| Formula | Space group | Functional | Result |
|---|---|---|---|
| Sr2Pd3CuAl4 | P-4m2 | r2SCAN | nearest neighbours (Cu–Al) 2.50 Å; nearest neighbours (Pd–Al) 2.50 Å; nearest neighbours (Sr–Pd) 3.31 Å |
| HfVGe | I4/mmm | r2SCAN | nearest neighbours (V–Ge) 2.63 Å; nearest neighbours (Hf–Ge) 2.72 Å |